First-principles data

Sr$_2$As$_3$P$_3$ (space group Cm, #8)
functional: LAK
strong-absorption onset (α = 10 μm⁻¹): 1.998 eV
reflectivity R(λ = 589 nm): 31.70 %
589 nm refractive index: 3.489
optical extinction coefficient at a wavelength of 589 nm: 0.531
193 nm refractive index: 1.858
optical extinction coefficient at a wavelength of 193 nm: 2.313

La$_2$Ta$_2$O$_5$Se$_2$ (space group I4/mmm, #139), neutral Va$_{Se}$ defect, simulation box of 33 atoms
functional: r2SCAN
N(E) within ~0.4 eV of E$_F$: 0.326 states/eV per atom

NaSe (space group P6$_3$/mmc, #194)
functional: LDA
volume: 23.6 Å³ per atom

La$_2$AuIn$_8$ (space group P4/mmm, #123)
functional: OFR2
N(E) within ~0.4 eV of E$_F$: 0.449 states/eV per atom